DFT results

Within PBEsol ΔSCF on r²SCAN+rVV10 geometries, a Hf atom (in C4H12HfN2; bonded to 2 N, and to 3 O of the surface) of the adsorbed product of the step O-H* + O-Hf(NMe2)3* → (O)2Hf(NMe2)2* + HNMe2 (earlier: Hf(NMe2)4 binds at O-H and loses NMe2 as HNMe2) on monoclinic HfO2(001) hydroxylated to 7.6 bridged OH groups/nm² (coverage 0.95 per nm²) (remark: its lab check passed, but had no case like this; the product may have lower forms; less sure for a transition metal in a compound) is found to have a ΔE_B(Hf 4f7/2) relative to the substrate line of -0.45 eV.